r2SCAN meta-GGA gives the (0001) facet of HgSn₃ [P6₃/mmc] (film 11.0 angstroms in thickness) (remark: doubtful) a density of states N(E) averaged over approximately EF ± 0.2 eV of 0.435 states/eV per atom.
DFT-LDA gives the (010) facet of Mo₂AsP [Pmc2₁] (film 12.8 angstroms in thickness) a density of states N(E) averaged over approximately EF ± 0.2 eV of 0.614 states/eV per atom.
r2SCAN meta-GGA predicts that the (111) facet of Cu3Au-type PtCu₃ (film 10.8 angstroms in thickness) (remark: doubtful) has a density of states N(E) averaged over approximately EF ± 0.2 eV of 0.386 states/eV per atom.
GGA-PBE predicts that the (100) facet of La₂Sb [I4/mmm] (film 9.1 angstroms in thickness) has a density of states N(E) averaged over approximately EF ± 0.2 eV of 1.259 states/eV per atom.
GGA-PBE gives the (100) facet of Ni₃Pd [Pmmn] (film 8.4 angstroms in thickness) a density of states N(E) averaged over approximately EF ± 0.2 eV of 2.036 states/eV per atom, a spin polarization near the Fermi level of -82.18 % and a largest atomic spin magnetic moment of 0.764 μ_B.
r²SCAN+rVV10 gives the (100) surface of Y2Ni2Ge [Immm] (6.1 Å film) a density of states N(E) averaged over approximately EF ± 0.2 eV of 0.748 states/eV per atom.
DFT-LDA gives a 2D sheet of 1T'-molybdenum ditelluride (number of layers: 1) a density of states N(E) averaged over approximately EF ± 0.2 eV of 0.271 states/eV per atom.
r2SCAN meta-GGA predicts that AlIr [R3̄m] has a density of states N(E) averaged over approximately EF ± 0.2 eV of 0.469 states/eV per atom and an average band velocity magnitude at EF of 7.625 10⁵ m/s.
GGA-PBEsol predicts that CuO [P63mc] has a density of states N(E) averaged over approximately EF ± 0.2 eV of 1.117 states/eV per atom and an average band velocity magnitude at EF of 2.398 10⁵ m/s.
RPBE predicts that the (101) facet of SrCu₂As₂ [I4/mmm] (film 7.7 angstroms in thickness) has a density of states N(E) averaged over approximately EF ± 0.2 eV of 0.372 states/eV per atom.
GGA-PBE gives the (110) facet of L10 CoPt (film 7.5 angstroms in thickness) a density of states N(E) averaged over approximately EF ± 0.2 eV of 1.444 states/eV per atom and a largest atomic spin magnetic moment of 2.024 μ_B.
GGA-PBE gives the (110) facet of IrCoNiCu [Pmm2] (film 8.5 angstroms in thickness) a density of states N(E) averaged over approximately EF ± 0.2 eV of 1.203 states/eV per atom, a spin polarization near the Fermi level of -30.76 % and a largest atomic spin magnetic moment of 1.860 μ_B.